r2SCAN predicts that Sn4FeMn (I4/mcm, No. 140) has a Mn 3d orbital occupancy per atom of 5.6, a centroid of the occupied Mn 3d PDOS (E_F = 0) of -3.20 eV, a Fe 3d orbital occupancy per atom of 6.9, a centroid of the occupied Fe 3d PDOS (E_F = 0) of -2.40 eV, a Sn 5s orbital occupancy per atom of 1.5 and a centroid of the occupied Sn 5s PDOS (E_F = 0) of -7.35 eV.

r2SCAN gives Al2MgSi6O16 (P1, No. 1) an Al 3p orbital occupancy per atom of 0.7, an occupied Al 3p band centre relative to the VBM of -3.36 eV, a Si 3p orbital occupancy per atom of 0.9, an occupied Si 3p band centre relative to the VBM of -4.57 eV, an O 2p orbital occupancy per atom of 5.2 and an occupied O 2p band centre relative to the VBM of -2.75 eV.

r2SCAN gives Ru2BiBa3O9 (P-3m1, No. 164) a Ru 4d orbital occupancy per atom of 5.7, a centroid of the occupied Ru 4d PDOS (E_F = 0) of -4.25 eV, an O 2p orbital occupancy per atom of 5.0 and a centroid of the occupied O 2p PDOS (E_F = 0) of -3.67 eV.

r2SCAN+rVV10 gives Zr6PdCl15 (Im-3m, No. 229) a Pd 4d orbital occupancy per atom of 8.9, a centroid of the occupied Pd 4d PDOS (E_F = 0) of -5.46 eV, a Zr 4d orbital occupancy per atom of 2.5, a centroid of the occupied Zr 4d PDOS (E_F = 0) of -4.37 eV, a Cl 3p orbital occupancy per atom of 5.4 and a centroid of the occupied Cl 3p PDOS (E_F = 0) of -5.61 eV.

r2SCAN+rVV10 gives C18H28F6O6Zn (P-1) an O 2p orbital occupancy per atom of 4.8, an occupied O 2p band centre relative to the VBM of -3.95 eV, a F 2p orbital occupancy per atom of 5.1 and an occupied F 2p band centre relative to the VBM of -6.25 eV.

r2SCAN+U gives PuF3 (P63/mmc) a Pu 6d orbital occupancy per atom of 0.9, an occupied Pu 6d band centre relative to the VBM of -6.21 eV, a Pu 5f orbital occupancy per atom of 5.2, an occupied Pu 5f band centre relative to the VBM of -0.57 eV, a F 2p orbital occupancy per atom of 5.5 and an occupied F 2p band centre relative to the VBM of -5.33 eV.

r2SCAN+rVV10 predicts that C24H24B2O6 (P-1, No. 2) has an O 2p orbital occupancy per atom of 4.5 and an occupied O 2p band centre relative to the VBM of -5.57 eV.

r2SCAN+rVV10 gives Sb3O2F5 (P2/c, No. 13) a F 2p orbital occupancy per atom of 5.6 and an occupied F 2p band centre relative to the VBM of -3.76 eV.

r2SCAN+U predicts that Co4Nd2Ba2O11 (P2/m, No. 10) has a Ba 5p orbital occupancy per atom of 5.9, a centroid of the occupied Ba 5p PDOS (E_F = 0) of -11.54 eV, a Nd 5d orbital occupancy per atom of 1.2, a centroid of the occupied Nd 5d PDOS (E_F = 0) of -3.64 eV, a Co 3d orbital occupancy per atom of 7.0 and a centroid of the occupied Co 3d PDOS (E_F = 0) of -4.41 eV.

r2SCAN gives Ga2NbHf2 (P4/mbm, No. 127) a Ga 4p orbital occupancy per atom of 2.4 and a centroid of the occupied Ga 4p PDOS (E_F = 0) of -2.41 eV.

r2SCAN gives ZnHgS2 (I-42d, No. 122) a Hg 5d orbital occupancy per atom of 10, an occupied Hg 5d band centre relative to the VBM of -6.34 eV, a Zn 3d orbital occupancy per atom of 10, an occupied Zn 3d band centre relative to the VBM of -6.28 eV, a S 3p orbital occupancy per atom of 5.1 and an occupied S 3p band centre relative to the VBM of -2.66 eV.

r2SCAN gives Ni2ZnGa (P4/mmm) a Ni 3d orbital occupancy per atom of 9.0, a centroid of the occupied Ni 3d PDOS (E_F = 0) of -2.08 eV, a Zn 3d orbital occupancy per atom of 9.9, a centroid of the occupied Zn 3d PDOS (E_F = 0) of -7.69 eV, a Ga 4s orbital occupancy per atom of 1.3 and a centroid of the occupied Ga 4s PDOS (E_F = 0) of -7.71 eV.

r2SCAN gives Sn2NiCa2 (C2/m, No. 12) a Ni 3d orbital occupancy per atom of 9.0, a centroid of the occupied Ni 3d PDOS (E_F = 0) of -1.55 eV, a Sn 5s orbital occupancy per atom of 1.6, a centroid of the occupied Sn 5s PDOS (E_F = 0) of -7.31 eV, a Sn 5p orbital occupancy per atom of 3.6 and a centroid of the occupied Sn 5p PDOS (E_F = 0) of -2.12 eV.

r2SCAN+rVV10 predicts that C16H19ClO2S (P-1, No. 2) has a C 2p orbital occupancy per atom of 2.8, an occupied C 2p band centre relative to the VBM of -4.91 eV, a H 1s orbital occupancy per atom of 0.7, an occupied H 1s band centre relative to the VBM of -5.09 eV, an O 2p orbital occupancy per atom of 4.5 and an occupied O 2p band centre relative to the VBM of -4.13 eV.

r2SCAN predicts that Ga6V6Hf (Immm, No. 71) has a Ga 4p orbital occupancy per atom of 2.3 and a centroid of the occupied Ga 4p PDOS (E_F = 0) of -2.71 eV.

r2SCAN gives Zn2Ag4Sr3 (C2/m, No. 12) an Ag 4d orbital occupancy per atom of 9.9, a centroid of the occupied Ag 4d PDOS (E_F = 0) of -5.04 eV, a Zn 3d orbital occupancy per atom of 10 and a centroid of the occupied Zn 3d PDOS (E_F = 0) of -7.53 eV.

r2SCAN+rVV10 gives C4H7KO6 (Cc, No. 9) an O 2p orbital occupancy per atom of 4.8 and an occupied O 2p band centre relative to the VBM of -3.19 eV.

r2SCAN gives Cd4Al6O12Te (I-43m) a Cd 4d orbital occupancy per atom of 9.9, an occupied Cd 4d band centre relative to the VBM of -6.37 eV, an Al 3p orbital occupancy per atom of 0.7, an occupied Al 3p band centre relative to the VBM of -3.08 eV, an O 2p orbital occupancy per atom of 5.3 and an occupied O 2p band centre relative to the VBM of -2.20 eV.

r2SCAN+U gives RbBaMnO4 (Pnma) an O 2p orbital occupancy per atom of 5.0 and an occupied O 2p band centre relative to the VBM of -2.91 eV.

r2SCAN+U+rVV10 gives MnN2H6Br2 (C2/m, No. 12) a Mn 3d orbital occupancy per atom of 5.2, an occupied Mn 3d band centre relative to the VBM of -3.04 eV, a N 2p orbital occupancy per atom of 4.4, an occupied N 2p band centre relative to the VBM of -6.04 eV, a H 1s orbital occupancy per atom of 0.5 and an occupied H 1s band centre relative to the VBM of -7.29 eV.

r2SCAN predicts that ZnMnY2C (P4/mmm, No. 123) has an Y 4d orbital occupancy per atom of 2.3, a centroid of the occupied Y 4d PDOS (E_F = 0) of -2.04 eV, a Mn 3d orbital occupancy per atom of 5.5, a centroid of the occupied Mn 3d PDOS (E_F = 0) of -2.87 eV, a Zn 3d orbital occupancy per atom of 9.9 and a centroid of the occupied Zn 3d PDOS (E_F = 0) of -7.09 eV.

r2SCAN gives orthorhombic SnLi4S4 a Sn 5s orbital occupancy per atom of 1.1, an occupied Sn 5s band centre relative to the VBM of -7.73 eV, a Sn 5p orbital occupancy per atom of 2.0, a S 3p orbital occupancy per atom of 5.0 and an occupied S 3p band centre relative to the VBM of -1.45 eV.

r2SCAN predicts that SnAlNi (F-43m, No. 216) has a Sn 5p orbital occupancy per atom of 2.8 and a centroid of the occupied Sn 5p PDOS (E_F = 0) of -3.63 eV.

r2SCAN predicts that La2OC2N4 (C2/c, No. 15) has a La 5d orbital occupancy per atom of 1.2, an occupied La 5d band centre relative to the VBM of -2.98 eV, a La 4f orbital occupancy per atom of 0.2, an occupied La 4f band centre relative to the VBM of -1.80 eV, a C 2p orbital occupancy per atom of 1.9 and an occupied C 2p band centre relative to the VBM of -4.74 eV.